Crystal & System & Method & Remark & Result \\
\hline
cation-codoped polar orthorhombic HfO$_{2}$ containing Al (6.25% of cation sites) and Nb (6.25% of cation sites) & Hf$_{28}$Al$_{2}$Nb$_{2}$O$_{64}$ SQS (one configuration), (001) film strained biaxially by -2%, collective polarization reversal, anions crossing the cation planes, Pbcm-mediated & DFT (LDA) & not checked against measurements & switching barrier 135.2 meV per formula unit; energy of the reversed state relative to the start, with the dopants left in place 1.4 meV per formula unit; spontaneous polarization (half the charge switched along c) 70.9 μC/cm² \\
a free-standing (110) film of 6 cation layers cut from rutile (P42/mnm) TiO2 & 2×1 cell, bare, doped with 1 Be for Ti and 1 O vacancy per 38 Å² cell, dopants in the middle layers & r2SCAN on r2SCAN+rVV10 geometries & not checked against measurements & solution energy (taking up wurtzite BeO and giving off rutile TiO2) 1.916 eV per Be; magnitude of the change on doping in the vacuum-level step 0.10 eV \\